Computed values

gaseous La(dmap)3, dmap: 1-dimethylamino-2-propoxo | PBE0-D3(BJ) | shortest centre–ligand La–O bond length 2.244 Å | max. La-O bond length (central atom to ligand) 2.264 Å | shortest centre–ligand La–N bond length 2.701 Å | max. La-N bond length (central atom to ligand) 2.832 Å | q_IAO of the central La 1.18 e | QTAIM atomic charge q(La) at the central atom 2.17 e